Calculated properties

hexagonal CaPt₃Al₂ [P6/mmm] / r2SCAN / elastic modulus c11: 252 GPa / elastic modulus c12: 74.4 GPa / elastic modulus c13: 95.2 GPa / elastic modulus c33: 300 GPa / elastic modulus c44: 70.4 GPa
orthorhombic HfCuZnSn [Pmmm] / r2SCAN / ħω_p (intraband, unscreened): 5.14 eV / lowest of the three principal unscreened plasma energies: 5.01 eV / position of the lowest plasmon resonance: 15.24 eV / α_s (opaque sample): 46 % / visible transmittance T_vis at a film thickness of 10 nm: 21 % / spectral extent of optical hyperbolicity: 0.00 eV
rhombohedral Li₄Pd₃Si [R32] / r2SCAN / V_zz(Si): 1.70 ×10²¹ V/m² / η of the EFG at Si: 0.00
trigonal Cs₂RbBi₂Cl₉ [P321] / HSE06 / computed band gap: 3.93 eV